Calculated properties

Task: estimate the PBEsol + dilute-defect thermodynamics result for Al3Ni5 in Cmmm (0.2 at.% Ni excess, a < b) (remark: the same calculation in r2SCAN missed its lab check on diffusion in compounds; a lower form of the defect may exist).
Answer: effective activation energy at 300 °C of diffusion by the Ni antisite-vacancy pair, formation plus migration (along c) 2.82 eV